GGA-PBEsol predicts that the band of the antisymmetric C-H stretch of CH3 bonded to C (2 modes per cell) at the reacting site before the step O-H* + O-Si(nPr)Cl2* → (O)2Si(nPr)Cl* + HCl (earlier: Si(nPr)Cl3 binds at O-H and loses Cl as HCl) on a-SiO2 (4.1 OH/nm²) (cell covering 1.5 square nanometres) (remark: one small patch, and a learned potential made the glass) has an average length of the stretching bonds of 1.103 Å.